Calculated properties

Fe3Se2 in Cmcm | GGA-PBEsol | mean distance to the nearest neighbour: 2.374 Å | lattice constant a: 3.395 Å | lattice constant c: 6.847 Å | mean distance from the Fe site to its first shell of neighbours: 2.533 Å
In5AlAs2P4 in P1 | TPSSh | computed smallest direct gap: 1.426 eV
tetragonal Pt5Ni in No. 123, antiferromagnetic order between adjacent (001) planes | DFT-LDA (remark: doubtful: it includes the strain energy of another functional's geometry) | energy relative to the ferromagnetic start: -18.21 meV per Ni atom
La4Zn2Al in R-3m | r2SCAN+SOC | density of states within about 0.2 eV of the Fermi level: 0.974 states/eV per atom